Simulation summary

Na6Hf2O7 (space group P-1) by r2SCAN meta-GGA → lattice contribution to the thermal conductivity along a at 300 K (Boltzmann transport, r2SCAN functional) 4.96 W/(m K), b-axis lattice thermal conductivity at 300 K from the Boltzmann transport equation with r2SCAN 4.71 W/(m K), c-axis lattice thermal conductivity at 300 K from the Boltzmann transport equation with r2SCAN 3.52 W/(m K), r2SCAN BTE mean free path Λ_50 at 50% thermal conductivity accumulation at 300 K 34.4 nm, lattice contribution to the thermal conductivity at 300 K (directional average, single isotope per element, r2SCAN + BTE) 4.40 W/(m K), relative weight of four-phonon processes in the scattering of heat-conducting phonons at 300 K (r2SCAN Boltzmann transport) 5.1 %
RaCa2O3 (space group P-3m1) by r2SCAN meta-GGA → G 55 GPa, E 138 GPa
Hf5GaSn3 (space group P6_3/mcm) by r2SCAN, with independent particles → thin-film extinction coefficient (k) at λ = 193 nm 2.56, 193 nm refractive index (RI) of the film 1.78
Ca5Sb2Te2 (space group Cmce) by HSE06 hybrid DFT → E_f -1.44 eV/atom
SrMg2Ga2N4 (space group Cm) by r2SCAN meta-GGA → maximum thickness-extensional electromechanical coupling k_t² 1.5 %, maximum longitudinal piezoelectric coefficient d_33 5.2 pC/N, piezoelectric coefficient e_33 along the direction of its maximum 0.65 C/m², maximum effective transverse piezoelectric coefficient e31,f 0.65 C/m², maximum longitudinal piezoelectric voltage coefficient 36.7 mV m/N, (e31,f²/ε)_max 2.9 GPa
Li6Si2O7 (space group P-42_1m), (001) face by r2SCAN meta-GGA → surface energy γ 0.50 J m-2
MgAgGa (space group Immm) by r2SCAN meta-GGA → bulk elastic modulus 69 GPa
AgCuSe2 (space group C2/m) by r2SCAN+rVV10 → volume per atom 19.9 Å³/atom
Sc7In3 (space group Cmmm) by r2SCAN meta-GGA → E_f -0.38 eV/atom
Ti2TaSn (space group Cmcm) by Meep, on r2SCAN → wire-grid PER at 365 nm 34.7 dB, wire-grid polarizer transmittance at 365 nm 64 %
CsBrF6 (space group R-3), (21-31) face by r2SCAN+rVV10 → surface energy γ 0.24 J m-2
La4Ir (space group I41/amd) by r2SCAN meta-GGA → intermediate principal plasma energy normalized to the largest 1, solar absorption efficiency of a flat surface 36 %, T_vis (daylight, 10 nm thick film) 31 %, plasmonic FOM (−Re ε/Im ε) at 633 nm 0.62, reflectivity at 633 nm 67 %, reflectivity difference ΔR between polarisations at λ = 633 nm 13 points
Ti3SnO8 (space group P2) by r2SCAN with independent particles and HSE06's gap, where absorption reaches 1 per μm (remark: by direct transitions alone, 0.27 eV above the indirect gap) → E(α = 1 μm⁻¹) 4.29 eV
chalcopyrite CuGaTe2 (space group I-42d) by r2SCAN meta-GGA → κ_L along the highest-κ direction at 300 K (r2SCAN, BTE) 11.90 W/(m K)
BiMg2O4 (space group Fd-3m), (311) face by r2SCAN meta-GGA → ionization potential (IP) 4.74 eV
Zn2GeS4 (space group I-42m) by B3LYP → total (electronic + ionic) dielectric constant 8.4
α-NbO2 (space group I4_1/a) by r2SCAN meta-GGA → electronic contribution to the dielectric constant from r2SCAN 9.69 [measured: electronic permittivity = 7.4 (low-temperature tetragonal, along c, 298 K, IR reflectance oscillator fit)]
Lu3P2Se (space group P-3m1) by Eliashberg theory (on r2SCAN's linear response, with PBEsol's spin-orbit correction) → r2SCAN electronic specific heat coefficient γ, including any spin-orbit correction 3.13 mJ/(mol K²), r2SCAN superconducting critical temperature from the anisotropic Eliashberg equations with any spin–orbit coupling (SOC) correction applied 0.0 K, electron-phonon coupling constant λ 0.18, r2SCAN superconducting transition temperature from isotropic Eliashberg theory including any spin-orbit correction 0.0 K, electron–phonon coupling constant times mean square phonon energy (r2SCAN, including any spin–orbit correction) 87 meV², logarithmically averaged phonon energy ħω_log 16.8 meV
CsAsTe2 (space group P2_1/c), (111) face by r2SCAN+rVV10 (remark: perhaps lowered by a distortion) → surface energy γ 0.22 J m-2
LuPtP (space group P-6m2) by r2SCAN meta-GGA → volume per atom 18.2 Å³/atom
Rb3TbI6 (space group C2) by r2SCAN, static, by perturbation theory → maximum co-polarised NLO coefficient d in the static limit 0.34 pm/V, static Kurtz–Perry effective NLO coefficient d_KP 0.24 pm/V
Y6TeO12 (space group R-3) by r2SCAN meta-GGA → E_f -3.40 eV/atom
BiNiTe (space group Pmn2_1) by r2SCAN+rVV10 → volume per atom 23.0 Å³/atom
La2WN3 (space group C2/c) by r2SCAN meta-GGA → volume per atom 16.0 Å³/atom
YFe8Al4 (space group I4/mmm) by r2SCAN meta-GGA → volume per atom 14.0 Å³/atom
LuAgTe2 (space group P3m1), carriers: holes by a model fitted to full electron-phonon transport (PBEsol, on bands fitted to HSE06's, with spin-orbit coupling) → maximum p-type power factor (direction-averaged, from a model fitted to full matrix elements) 5.5 μW/(cm K²)
YCo9Si4 (space group I4/mcm) by r2SCAN meta-GGA → spectral bandwidth of optical hyperbolicity 0.00 eV, CIELAB chroma C*_ab 4, perceptual lightness L* 77.8, CIE a* 3, CIE b* 3, minimum principal-axis plasma energy ħω_p,min 2.30 eV
CaBe2Ge2-type SrPd2Sb2, (111) face by r2SCAN meta-GGA → electron work function 4.02 eV
Ni2GaO4 (space group Fd-3m) by r2SCAN, at 300 K with vibrations → r2SCAN volume at 300 K including vibrational effects 9.90 Å³/atom
BaBiBS4 (space group P-1) by r2SCAN meta-GGA → density 4.52 g/cm3, energy above the convex hull of competing phases -4 meV/atom, crystal binding energy relative to isolated atoms 4.28 eV/atom
InGaS3 (space group P61) by r2SCANh → total (electronic + ionic) dielectric constant 9.4
CaCuAl4 (space group Cmcm) by r2SCAN meta-GGA → volume per atom 17.9 Å³/atom